Compound, Space group, System, Functional, Remark, Result
VCdCaO3Te, No. 4, -, r2SCAN, -, energy of formation -2.26 eV per atom
Ca2SbN3, No. 12, -, r2SCAN, -, net moment 0.00 μB per atom
AlNi2BiO6, No. 2, -, r2SCAN+U+rVV10, -, largest atomic moment 1.70 μB; magnetisation 0.00 T; lead of parallel spins over the best other order -14 meV per magnetic atom
RuSnSi2As5, P-1, -, r2SCAN+rVV10, -, theoretical least direct gap 0.32 eV
V2NiO6, No. 14, -, r2SCAN+U, the magnetic order is undecided, net moment 0.22 μB per atom
PbNiHo, No. 216, -, r2SCAN, -, volume 22.2 Å³ per atom
Sn3PtTa2, No. 13, -, r2SCAN, -, volume 21.7 Å³ per atom
Y2Te2S, No. 15, -, r2SCAN+rVV10, -, net moment 0.00 μB per atom
Ti3Hf, No. 166, -, r2SCAN, -, density 7.08 g/cm³; energy above competing phases 95 meV/atom; cohesive energy 5.02 eV/atom; states at Fermi level 1.11 per eV per atom
Sn2CdAs2, No. 166, -, r2SCAN+rVV10, -, density 6.72 g/cm³; energy above competing phases 86 meV/atom; cohesive energy 2.94 eV/atom; states at Fermi level 0.14 per eV per atom
CsMoO3F, P4bm, (001) surface, r2SCAN+rVV10, -, surface energy 0.41 J/m²
GaMn6Ge, No. 187, -, r2SCAN, -, bulk modulus 69 GPa